We ran r2SCAN+rVV10 on the band of the Si-O stretch of OH bonded to Hf and Si (one mode per cell) at the reacting site after the step Hf-O-H* + TiCl4 → Hf-O-TiCl3* + HCl (earlier: HfCl4 binds at O-H and loses Cl as HCl, then H2O replaces the grafted group's Cl with OH, releasing HCl (three times)) on α-cristobalite SiO2(101) with 4.9 single silanols per nm² (1.6 nm² cell) (remark: not checked against measurements; the product may have lower forms; less sure, as it couples to atoms that were held) and found that its out-of-plane IR intensity per cell is 0.5 km/mol.
We ran rev-vdW-DF2 on the band of the symmetric N-H stretch of hydrogen-bonded NH2 bonded to Hf and Si (one mode per cell) at the reacting site before the step N-H* + N-HfCl3* → (N)2HfCl2* + HCl (earlier: HfCl4 binds at N-H and loses Cl as HCl) on β-Si3N4(0001) with 6.0 NH2 and 6.0 NH per nm² (1.5 nm² cell) (remark: not checked against measurements) and found that its out-of-plane IR intensity per cell is 9.8 km/mol.
When the band of the wag of BH2 bonded to two Si (one mode per cell) at the reacting site after the step BH3(g) → BH2* + H* (at neighbouring atoms of two dimers in one row (bare Si and bare Si)) on Si (001) (2×1 phase, H-capped elsewhere) (cell area 2.4 nm²) is calculated with rev-vdW-DF2 (remark: not checked against measurements; the product may have lower forms), the out-of-plane IR intensity per cell is 4.6 km/mol.
We ran r2SCAN+rVV10 on the band of the bend of OH bonded to In and Zr (the highest in wavenumber of 3 such; one mode per cell) at the reacting site after the step O-ZrCl3* + H2O → O-ZrCl2(OH)* + HCl (earlier: ZrCl4 binds at O-H and loses Cl as HCl) on OH-terminated amorphous InGaZnO4 (6.9 OH nm⁻²) (cell area 1.2 nm²) (remark: not checked against measurements; one small patch, and a learned potential made the glass; other bonds also changed, which the equation doesn't show; the product may have lower forms) and found that its out-of-plane IR intensity per cell is 13 km/mol.